Simulation summary

compound  symmetry  theory  remark  CBM effective mass [m0]
AuAgCs2Te2  P-6m2  HSE06 hybrid DFT  doubtful: the gap is so narrow that the bands may be inverted  0.03
Al3BN2P2  P-4m2  r²SCAN+rVV10  doubtful  0.37
LiScCl4  P2/m  r2SCAN meta-GGA  doubtful  1.58
SnNi4SiO8  F-43m  DFT (PBEsol)  -  0.65
Al2AsSb  I-42d  TASK  doubtful  0.32
ZnNa2SiSe4  I-4  DFT (PBEsol)  -  0.21
Cu2SiSe2Te  Imm2  r²SCAN-L  doubtful: the gap is so narrow that the bands may be inverted  0.27
ScTiNO2  I212121  r²SCAN+rVV10  -  0.72
RbCdIrBr5Cl  P1  r2SCAN meta-GGA  doubtful  3.18
CsAsN2  Fd-3m  DFT-LDA  doubtful: the gap is so narrow that the bands may be inverted  0.21
CaMgTe2  P4/mmm  mTASK  -  0.27
InLiSSe  I212121  DFT (PBEsol)  -  0.24
Ba2HFCl2  P-4m2  optPBE-vdW  -  0.60
Ag2GeSiS4  Fmm2  HSE06 hybrid DFT  -  0.40
Al5PSb4  R3m  r²SCAN+SOC  -  0.18
NaKRbAs  F-43m  r2SCAN meta-GGA  -  0.14
AgCsH2I4  I422  MS0  -  0.30
ZnCd2Mg2Te5  R3m  HLE17  -  0.17
Hf2ZrTiS4Se4  P1  r²SCAN+rVV10  doubtful  0.59
ZnCd3Hg2Se4Te2  Cm  HSE06 hybrid DFT  -  0.06
CaSrCs2Br6  Fm-3m  BEEF-vdW  -  0.37
YFClI  R3m  HSE06+D3(BJ)  -  0.77
TiSe2I2  C2/m  DFT-LDA  doubtful  1.00
cadmium aluminate  Pnma  r²SCAN+D3(BJ)  -  0.35
silver tetraiodozincate  I-4  HISS+SOC  -  0.25
AuRb4Br3  Cmmm  r²SCAN+D4  -  0.85
Al5P4As  Imm2  r2SCAN meta-GGA  doubtful  0.32
K2AsBr5  C2  r2SCAN meta-GGA  doubtful  0.76
Au3La3SbAs2H3  R3  DFT (PBEsol)  doubtful: the gap is so narrow that the bands may be inverted  0.68
Ta2CaSr3O9  P-3m1  DFT (PBEsol)  -  0.65
YRb2H5  I4mm  HISS  -  1.67
Zn2BeS2Se  P3m1  WC  -  0.18